SnCaCs$_{3}$Cl$_{7}$ (001) surface (space group I4mm) by r2SCAN+rVV10 -> surface energy 0.15 J/m2
BiIO$_{6}$ (space group P312) by r2SCAN+rVV10 -> net moment 0.00 μB/atom
VRbB$_{2}$O$_{6}$ (space group Pmn2$_{1}$) by r²SCAN -> volume 13.3 Å³/atom
Na–O pair in the 10 nm Al$_{5}$Ga$_{15}$In$_{16}$N$_{36}$ layer by VASP (PBE+U) -> level above the valence edge 0.9458 eV, barrier to electron capture 0.222 eV, log10 of the SRH lifetime -7.09 s, internal quantum efficiency at 1000 A/cm² 48.6 %
LaNiAsO (space group P4/nmm), (112) surface, no spin by GGA-PBE -> surface energy 0.98 J/m2
WS2, doped with 10^20.7 cm⁻³ Nb, grown at 1100 °C with anion share 0.95 by VASP (PBEsol) (remark: in holes, at the solubility limit) -> log10 of the doping limit per cm³ 20.94
AuRbCl$_{3}$ (space group C2/m) by HSE -> volume 32.8 Å³/atom
VV⁰ in 3C-SiC with side Sn+Sn+Sn at (+0.8, −0.6, 0)% strain by our DFT code (PBE, 216 sites) -> zero-field splitting D 1227 MHz, contact coupling a of ¹³C at C1 85.9 MHz, dipolar coupling b of ¹³C at C1 20.2 MHz
PtPdSi (space group C2/m) by GGA-PBEsol -> density 12.02 g/cm³, states at Fermi level 0.31 per eV per atom
PrIrGe2 (space group Immm) by r²SCAN (remark: 4f moments left out) -> net moment 0.00 μB/atom
PbNi$_{2}$Tb$_{5}$ (space group I4/mcm) by r²SCAN -> volume 24.8 Å³/atom
KAlPH (space group P3m1) by r²SCAN -> computed least direct gap 3.26 eV
brownmillerite-type Al$_{2}$Ca$_{2}$O$_{5}$ by r²SCAN -> computed least direct gap 4.34 eV
Al4As2Se3 (space group Imm2) by r2SCAN+rVV10 -> energy of formation -0.81 eV/atom
EuNi2Sb2 (space group #139) by r²SCAN -> density 8.30 g/cm³, energy above competing phases 24 meV/atom, cohesive energy 3.91 eV/atom, states at Fermi level 0.56 per eV per atom
Cd$_{3}$Zr (space group Pm-3m) by r²SCAN -> energy of formation -0.14 eV/atom